Calculated properties

Crystal & System & Functional & Remark & A$_{iso}$(⁷⁷Se) [MHz] & Anisotropic ⁷⁷Se hyperfine coupling constant b (A∥ = a + 2b) [MHz] \\
\hline
m-HfO$_2$ & Se$_\text{O}$, charge +1, spin 1/2, on the O site with 3 Hf at a mean 2.08 Å, about C1 symmetry, nucleus: Se with 2 O at 2.44 to 2.55 Å and 4 Hf at 2.49 to 2.91 Å, part of the defect and with the most spin & DD-PBE0 on HSE06 geometries & this charge is never the stable one; the isotropic part lacks core polarization & -6.28 & 321 \\